Within harmonic transition-state theory on RPBE//rev-vdW-DF2, the elementary reaction cyclo[CH2CH2CH2CH2CHCH]_ads → cyclo[CH2CH2CH2CHCHCH]_ads + H_ads over Mo/Si-terminated tetragonal-phase MoSi2(110) is found to have a decadic logarithm of the forward rate coefficient in s⁻¹ at 200 °C of 4.2, a decadic logarithm of the forward rate coefficient in s⁻¹ at 300 °C of 5.8, a decadic logarithm of the forward rate coefficient in s⁻¹ at 400 °C of 6.9, a log10 of the reverse rate constant in s⁻¹ at 300 °C, per site at unit coverages of 9.1 and a log10 of the reactive sticking coefficient at 300 °C of -12.6.

Within r2SCAN, a Ga atom (bonded to 4 O; 3.77 Å from the defect) at interstitial H (charge -1; as a hydroxyl; nearest metals Ga at 2.4 Å, Ga at 2.6 Å, Zn at 2.7 Å, Ga at 3.0 Å and Ga at 3.2 Å) in amorphous GaZnO_x (Ga/Zn = 5/1) (remark: not checked against measurements; a learned potential made the glass; metals trap two of the electrons; includes a lasting rearrangement of the glass; without the cell's charged background, about 0.2 eV higher per unit of positive charge; with the core hole its sign may differ) is found to have an initial-state contribution to the Ga 1s binding energy shift from the average over Ga atoms in the defect-free film of -0.32 eV and a Ga 1s binding energy shift in the initial-state approximation, relative to the same atom without the defect of 0.08 eV.

Within r²SCAN ΔSCF on r²SCAN+rVV10 geometries, a C atom (bonded to O and Cr; one of 5 alike) of intact adsorbed Cr(CO)6 on clean (010)-oriented NiSi surface (Pnma convention, b shorter than a and c) (coverage 0.89 per nm²) (remark: not checked against measurements; the thin slab distorts; the surface is metastable, as it has a lower form; at best metastable, as a reacted form is lower) is found to have an initial-state part of the C 1s shift (relative to C bonded to O and Cr in gaseous Cr(CO)6, after adding the adsorbate-free surface's work function) of -0.46 eV.

An In atom (neighbours O at 2.04, 2.07, 2.10, 2.24, 2.30 and 2.62 Å; nearest metal Ga at 2.95 Å; 3.1 Å from the defect) at interstitial H (charge +1; as a hydroxyl; nearest metals Ga at 2.5 Å, In at 2.7 Å, Ga at 2.9 Å, In at 3.1 Å and Zn at 3.1 Å) in InGaZnO4 (amorphous, quench rate = 3 K/ps) was studied in r²SCAN ΔSCF (remark: not checked against measurements; a learned potential made the glass; without the cell's charged background, about 0.2 eV higher per unit of positive charge), where its In 3d XPS binding energy shift vs. the mean over In atoms in the defect-free film equals 0.11 eV.

AlN (F-43m) (in tension along [110], other stresses relaxed) was studied in r2SCAN, where its smallest aluminum–nitrogen separation at maximum stress between atoms that were neighbours at zero strain equals 1.89 angstrom and its maximum Al–N bond length at peak stress (bonds as defined in the unstrained crystal) equals 2.00 angstrom.

Within PBEsol, the band of the Si-N stretch of NH2 bonded to Si (2 modes per cell) at the reacting site after the step N-H* + HfCl4 → N-HfCl3* + HCl on Si(100)-(2×1), with one NH2 and one H on each dimer, and every NH2 on the same side of the row (1.2 nm² cell) (remark: not checked against measurements; the product may have lower forms) is found to have an IR band intensity per simulation cell (electric field along the surface normal) of 4.8 km/mol.

Within r2SCAN, a Ga atom (bonded to 5 O; 3.08 Å from the defect) at interstitial H (charge -1; as H on metal; nearest metals Ga at 1.6 Å, Ga at 2.3 Å, Ga at 3.0 Å, Ga at 3.1 Å and Ga at 3.2 Å) in Ga2O3 (amorphous) (remark: such values missed their lab check; a learned potential made the glass; usually not the lowest form at this charge) is found to have a quadrupole interaction constant C_Q of the ⁷¹Ga nucleus of 18.4 MHz and an EFG tensor asymmetry of 0.65.

Within RPBE, a single adsorbed iridium atom on (111)-oriented nickel strained 1.5% in biaxial tension (remark: not checked against measurements) is found to have an adatom migration barrier for hopping in the most favorable direction of 0.074 eV.

Within RPBE ΔSCF on r²SCAN+rVV10 geometries, a surface Si atom (bonded to 3 Si and 4 Ti, and to O of the adsorbate; level with the adsorbate-free surface's top heavy atom) beside intact adsorbed SO2 on clean C54 TiSi2(001) surface (coverage 0.64 per nm²) (remark: its lab check passed, but had no case like this; the thin slab distorts; the surface is metastable, as it has a lower form; at best metastable, as a reacted form is lower) is found to have a Si 2p3/2 core-level binding energy relative to EF (calibrated against one experimental peak) of 99.84 eV and a binding energy offset of the silicon 2p3/2 photoemission peak from the substrate's own peak of 0.76 eV.

Within harmonic transition-state theory on r²SCAN+rVV10//rev-vdW-DF2, the reaction HCOOH* → HCOO* + H* on Ir(111) precovered with 1.9 (MeCp) per nm² (1.61 nm² cell) (remark: the same calculation in rev-vdW-DF2 missed its lab check on clean surfaces' barriers; any barrier to entering the layer is left out) is found to have a log10 γ (reaction probability per gas-phase collision with the surface, no blocking by the layer, 300 °C) of 0.0.

Within r2SCAN, a freestanding 0.57-nm-thick (001)-oriented thin film of TaP (I4_1md) (4 atomic layers, unlike faces with the top one Ta-terminated, with 9 F atoms/nm² adsorbed in an ordered layer on the top face) (remark: this method missed its lab check on elements' work functions) is found to have a work function Φ averaged over both faces of 5.49 eV.

an extra In atom in amorphous LaAlO3 (mean over cells' lowest sites) was studied in HSE06 on r²SCAN geometries (remark: not checked against measurements; a learned potential made the glass), where its (+1/+3) thermodynamic transition level above the valence band edge equals 2.91 eV.